Simulation summary

* CuCoAl2 (space group P4/mmm, No. 123): SevenNet-l3i5 (machine-learned potential) stiffness matrix element C44 74.98 GPa, Hill-averaged Poisson ratio 0.389, aggregate compressional wave velocity V_P 6.145 km/s, polycrystalline shear wave velocity 2.621 km/s, θ_D from the mean sound velocity 380.6 K
* RbCuCoTe2 (space group I-4m2): MACE-MPA-0 (machine-learned potential) K_0 21 GPa